| Compound | Space group | Case | Functional | Remark | Result |
|---|---|---|---|---|---|
| TaPdTe$_2$ | P2$_1$/c | ultrathin sheet, 2 layers thick | LDA | doubtful | density of states within about 0.2 eV of the Fermi energy 0.458 states/eV per atom |
| Hf4Zr3N8 | C2/m | neutral Zr vacancy (site 1 of 2), 30-atom cell, from the pure elements | PBEsol | - | defect formation energy 4.78 eV |
| Sr2GaSbP | P21/m | - | r²SCAN+SOC | doubtful: it includes the strain energy of another functional's geometry | ΔE$_f$ -0.98 eV atom⁻¹ |
| NaAlSi (100) | P4/nmm | 8.2 Å thick layer | PBEsol | - | E$_{vac}$ − E$_{VBM}$ 3.33 eV |
| ThTlTe2Br | P21/m | (010) surface, 6.7 Å film | r²SCAN | - | surface energy γ 0.39 J/m^2 |
| YScAlInN$_4$ | Cm | - | PBEsol | - | V/N 11.6 Å^3/atom |
| BaMgPt2Ga2 | C2/m | - | MACE-MPA-0 (machine-learned potential) | - | V/N 22.0 Å^3/atom |
| MgZn$_3$Se$_3$Te | P3m1 | neutral antisite Te on the Se sublattice ($\mathrm{Te_{Se}}$) (next to 1 Mg and 3 Zn), pure-element reservoirs, 32-atom supercell | optB88-vdW | doubtful: it includes the strain energy of another functional's geometry | defect formation energy 0.56 eV |
| Sc$_3$As$_2$S (10-10) | P-3m1 | 6.5 Å thick layer | r²SCAN+D3(BJ) | - | vacuum work function 3.82 eV |
| Al$_3$GaP$_2$As$_2$ | I4/mmm | - | MACE-MPA-0 (machine-learned potential) | - | polycrystalline shear modulus in the Voigt-Reuss-Hill approximation 44.65 GPa; polycrystalline Young's modulus (Hill) 115.6 GPa; E$_{mix}$ (ref. Al$_2$PAs and Ga$_2$PAs, both P4/mmm) 10.17 meV per atom; ν (Hill average) 0.294; polycrystalline longitudinal sound velocity 5.955 km/s; polycrystalline transverse sound velocity 3.216 km/s |
| GeSi$_5$C$_6$ | Cm | Al incorporated on the Si sublattice ($\mathrm{Al_{Si}}$) (site 4 of 5), 10% Al-doped | SCAN+rVV10 | - | density of states within about 0.4 eV of the Fermi energy 0.043 states/eV per atom |
| Ca$_5$ZnIn$_4$ | - | film with its surfaces parallel to the (110) planes, thickness of about 8 Å, with substitution of the outermost In by Tl | HSE06 | - | vacuum work function 3.39 eV |
| Sc$_4$AsSbBi$_2$ | P2/m | P incorporated on the Bi sublattice ($\mathrm{P_{Bi}}$) (site 1 of 2), substituted fraction x = 1/8 | HSE06 | doubtful: it includes the strain energy of another functional's geometry | substitution energy E$_{sub}$ -0.91 eV |
| 2H-ScCuO$_2$ | P6$_3$/mmc | La incorporated on the Sc sublattice ($\mathrm{La_{Sc}}$), substituted fraction x = 1/8 | HSE06 | - | a 3.312 Å; unit-cell parameter c 11.38 Å; average bond length at the dopant site (6 nearest neighbors) 2.342 Å; relative change in mean atomic volume 4.954 % |
| Fr$_3$K$_2$AgSb$_2$ | R-3m | - | r²SCAN | - | ΔE$_f$ -0.51 eV atom⁻¹ |
| Ca$_3$Mg$_2$In$_3$ (010) | Immm | 9.8 Å thick layer | LDA | - | calculated band gap E$_g$ 0.00 eV |